Computed values

Q: What does DFT (r2SCAN) give for tetragonal SrMg4In15 in #123?
A: The width of hyperbolic range is 0.00 eV and the mean interband ε2 from 800 to 2500 nm is 92.

Task: estimate the DFT (r2SCAN) result for CaPd4Zn2 in Fmmm.
Answer: absorption of a small sphere in water (400 to 700 nm) 20 μm²/μm³ and absorption of a small sphere in water (700 to 1350 nm) 5.1 μm²/μm³

Task: estimate the hybrid DFT (HSE06) result for triclinic Ba5V5O14 in #1.
Answer: calculated band gap 0.81 eV

Task: estimate the DFT (r2SCAN) result for La2Ru3IrGe4 in P-4m2.
Answer: resistivity times mean free path along worst axis 24.9 ×10⁻¹⁶ Ω m²

Task: estimate the r²SCAN+rVV10 result for rhombohedral Tl2CeBr6 in #148.
Answer: quadrupole coupling size (Br) 27.2 MHz and highest NQR line (Br) 13.8 MHz

Q: What does DFT (r2SCAN) give for monoclinic RaNb2O6 in #14?
A: The energy above hull is 0.0 meV/atom, the cohesive energy is 6.57 eV/atom, the density is 6.52 g/cm³ and the formation energy with spin-orbit coupling is -3.084 eV/atom.

Task: estimate the r²SCAN+rVV10 result for monoclinic La6PtS5 in #12.
Answer: shear modulus 38.2 GPa, Young's modulus 99.1 GPa, Poisson ratio 0.30, density 6.39 g/cm³, hydrostatic bulk modulus 82.1 GPa and universal anisotropy index 0.79

Task: estimate the r²SCAN+U result for triclinic Mn5Sn(PO4)6 in #1.
Answer: other spins edge below the valence band top 0.55 eV and other spins edge above the conduction band bottom 0.45 eV

Q: What does DFT (r2SCAN) give for orthorhombic VCuSi in #62?
A: The mean Bader basin volume (V) is 10.7 Å³, the mean Bader basin volume (Cu) is 12.4 Å³ and the mean Bader basin volume (Si) is 15.0 Å³.

Task: estimate the DFT (r2SCAN) result for tetragonal CuAu6Al in #139.
Answer: elastic constant (C11) 181 GPa, elastic constant (C12) 136 GPa, elastic constant (C13) 140 GPa, elastic constant (C33) 167 GPa, elastic constant (C44) 39.4 GPa and elastic constant (C66) 32.4 GPa

Task: estimate the DFT (r2SCAN) result for hexagonal V5P3N in #193 (remark: metallic, and in good metals electrons carry most of the heat).
Answer: bulk over shear modulus 1.93, longitudinal sound speed 7.63 km/s, transverse sound speed 4.22 km/s, mean sound speed 4.71 km/s, Debye temperature 623 K and minimum lattice thermal conductivity 1.8 W/(m K)

Q: What does DFT (r2SCAN) give for Y2Ir5B4 in Fmmm?
A: The volume is 13.8 Å³/atom.

Task: estimate the DFT (r2SCAN) result for tetragonal La3Rh2(CN)2N in #139.
Answer: absorption of a small sphere in water (400 to 700 nm) 11 μm²/μm³ and absorption of a small sphere in water (700 to 1350 nm) 11 μm²/μm³

Q: What does r²SCAN+U shifted to the HSE06 gap give for MnPO4 in C2/c?
A: The onset of direct absorption at 1 per μm is 3.33 eV, the calculated onset above band gap is 0.02 eV, the onset of direct absorption at 10 per μm is 3.72 eV, the direct absorption at 589 nm is 0.00 per μm and the efficiency of an ideal solar cell 0.5 μm thick by direct absorption is 2.1 %.

Task: estimate the DFT (r2SCAN) result for tetragonal Ca2Pt7ZnP3 in #119.
Answer: reflectance (450 nm) 51 %, reflectance (550 nm) 56 %, reflectance (633 nm) 59 % and reflectance (650 nm) 61 %

Task: estimate the r²SCAN+rVV10 result for the Mössbauer signal from 197Au nuclei in cubic AuCr2Te4 in #227.
Answer: quadrupole splitting (Au) 0.00 mm/s

Q: What does r²SCAN+rVV10 give for triclinic C10H15N3O8 in #1?
A: The hole mass (at 7° from [1−10]) is 3.4 m_e and the hole mass (at 24° from [11−1]) is 20 m_e.

Task: estimate the DFT (r2SCAN) result for CaRh4P3 in P4/mmm (remark: metallic, and in good metals electrons carry most of the heat).
Answer: electronic thermal conductivity by Wiedemann Franz at 300 K 35 W/(m K), bulk over shear modulus 1.91, longitudinal sound speed 6.13 km/s, transverse sound speed 3.40 km/s, mean sound speed 3.79 km/s, Debye temperature 458 K and minimum lattice thermal conductivity 1.2 W/(m K)

Q: What does r²SCAN+rVV10 give for K3Na3SnI8 in R-3m?
A: The calculated band gap is 2.99 eV.

Task: estimate the r²SCAN+rVV10 result for Cs2AgCl7 in I4/mmm.
Answer: shear modulus 8.1 GPa, Young's modulus 21.3 GPa, Poisson ratio 0.31, density 3.46 g/cm³, hydrostatic bulk modulus 18.8 GPa and universal anisotropy index 3.7

Q: What does DFT (r2SCAN) give for tetragonal Mn14FeCo in #123?
A: The shear modulus is 57.4 GPa, the Young's modulus is 136 GPa, the Poisson ratio is 0.18, the density is 6.67 g/cm³, the hydrostatic bulk modulus is 71.1 GPa and the universal anisotropy index is 2.2.

Task: estimate the DFT (r2SCAN) result for orthorhombic ordered Ba0.5Ca0.5Ga2O4 in #44.
Answer: distance to the next valence band 0.03 eV

Q: What does DFT (r2SCAN) give for Sc6PSe5 in C2/m?
A: The field gradient Vzz (P) is -0.08 ×10²¹ V/m² and the field gradient's asymmetry (P) is 0.77.

Q: What does DFT (r2SCAN) give for tetragonal Sr2Cu3InSn4 in #115?
A: The reflectance (450 nm) is 52 %, the reflectance (550 nm) is 53 %, the reflectance (633 nm) is 48 % and the reflectance (650 nm) is 48 %.